Simulation summary

crystal & space group & system & method & remark & result \\
\hline
IrAl & Pm-3m & W on Al's site & PBEsol on r²SCAN geometries & not checked against measurements; may not be converged with the cell's size & solution energy of W relative to bulk W and bulk Al 4.06 eV \\
gallium zinc oxide (amorphous, 1 Ga per 2 Zn) & - & O atom (bonded to 1 Ga and 3 Zn; to 1 Ga and 2 Zn without the defect; 3.48 Å from the defect) at an O vacancy holding one H (charge -1; as H on metal; the missing O was bonded to 3 Ga; nearest metals Ga at 1.5 Å, Ga at 1.9 Å, Ga at 2.0 Å, Zn at 2.5 Å and Zn at 3.4 Å) & DFT-r2SCAN & not checked against measurements; a learned potential made the glass; it may ionize in a larger cell; metals trap two of the electrons, and in HSE06 such forms are almost never as stable as charge +1; without the cell's charged background, about 0.2 eV higher per unit of positive charge; with the core hole its sign may differ & ΔEB(O 1s, initial state) with respect to the pristine-film O average -0.13 eV; ΔEB(O 1s, initial state) with respect to the same site in the defect-free cell 0.30 eV \\
non-crystalline W45Si30N25 & - & quenched from the melt, no thermal motion & LDA + Kubo-Greenwood on PBEsol geometries & the same calculation in r2SCAN missed its lab check on glasses; its elements have begun to separate, so it may depend on the cell's size; quenched so fast that a real film may be bonded otherwise; a learned potential made the glass & electrical resistivity in the T → 0 limit 249 μΩ cm \\
Pt2Si & No. 139 & suspended (112)-oriented film, 0.2 nm in thickness,, 1-atom-thick layer & PBEsol on rescaled r²SCAN geometries & this method missed its lab check on elements' work functions & work function 5.75 eV \\